First-principles data

r2SCAN predicts that palladium platinum bismuth antimonide (PdPtBi2Sb2) (space group P2_1) has an average volume per atom of 25 Å³/atom. r²SCAN+rVV10 predicts that the (01-13) surface of zinc hafnium nitride (ZnHfN2) (space group P3m1) (remark: may be polar) has an E_surf of 2.1 J/m^2. r2SCAN predicts that magnesium scandium chromium sulfide (MgScCrS4) (space group Imma) has an average volume per atom of 20 Å³/atom. r2SCAN predicts that sodium tungsten nitride (Na6WN4) (space group P6_3mc) has a density of 3.89 g cm⁻³, an energy relative to competing phases of -42 meV/atom and a cohesive energy of the solid of 3.50 eV atom⁻¹.